Simulation summary

compound	system	functional	remark	partial charge of the attacked phosphorus from Bader analysis [e]	net Bader charge on the departing O [e]	AIM charge on the oxygen atom from the reactant molecule [e]	AIM charge on the hydrogen atom being transferred [e]
P-doped amorphous SiO2 (PSG) with eight Si atoms for every P atom (simulation cell Si$_{32}$P$_{4}$O$_{74}$)	reaction P-O + H2O → P-OH + H-O of one molecule with one P-O bond, at one 1.56 Å bond picked for a low transition state, with the attacked P bonded to 4 O, and the leaving O to 1 P and 1 Si at an angle of 153° to the bond, at the transition state	r²SCAN+rVV10	the glass is a bond-switching model; other bonds change too; the highest of 2 saddles; the H passes by way of another atom; a higher saddle may lie on the way	3.77	-1.54	-1.44	0.67